Computed values

| Crystal | Symmetry | Case | Theory | Remark | Surface energy [J/m²] |
|---|---|---|---|---|---|
| BaCoRhGe2 | I-4m2 | (100)-oriented surface, 4.1 Å thick | optPBE-vdW | doubtful: it includes the strain energy of another functional's geometry | 1.2 |
| Pb5HgTe6 | C2/m | (010) surface, 20.3 Å film | LDA | doubtful: it includes the strain energy of another functional's geometry | 0.4 |
| Fe3As | Pm-3m | (111) surface, 8.3 Å film | MS-B86bl | doubtful: it includes the strain energy of another functional's geometry | 1.3 |
| LaPdGaAl2 | Imm2 | (010)-oriented surface, 8.7 Å thick | PBEsol | - | 1.3 |
| Ca2Pb | Pnma | (100)-oriented surface, 11.0 Å thick | LDA | doubtful: it includes the strain energy of another functional's geometry | 0.7 |
| Zr3Ag5 | P4/mmm | (110)-oriented surface, 9.4 Å thick | HSE06 | doubtful: it includes the strain energy of another functional's geometry | 1.3 |
| Sn4GeSe5 | I4 | (110)-oriented surface, 13.1 Å thick | HSE06 | doubtful: it includes the strain energy of another functional's geometry | 0.1 |
| GaAl4AsSb4 | R3m | (11-20)-oriented surface, 8.6 Å thick | PET-OMat-S (machine-learned potential) | - | 0.5 |
| YSc4Pd5 | P4/mmm | (101) surface, 6.5 Å film | HSE06 | doubtful: it includes the strain energy of another functional's geometry | 1.6 |
| Pd5Ni7 | C2/m | (100)-oriented surface, 11.7 Å thick | MEAM (force field) | - | 1.6 |
| Nb4InTe4Se4 | F-43m | (001) surface, 5.5 Å film | HSE06 | doubtful: it includes the strain energy of another functional's geometry | 0.3 |
| Ba2HgO2Br2 | C2/m | (010)-oriented surface, 6.4 Å thick | r2SCAN | - | 0.5 |
| Ca3Mg2In3 | Immm | (010)-oriented surface, 7.4 Å thick | r2SCAN | - | 0.7 |
| Rh3NiGa2 | P4/mmm | (110) surface, 4.2 Å film | PBEsol | - | 1.8 |
| Ti2Co3Ga | P-3m1 | (10-10)-oriented surface, 10.6 Å thick | r2SCAN+rVV10 | doubtful: it includes the strain energy of another functional's geometry | 2.9 |
| RbScO2 | I-42d | (110)-oriented surface, 10.5 Å thick | HISS | doubtful: it includes the strain energy of another functional's geometry | 1.0 |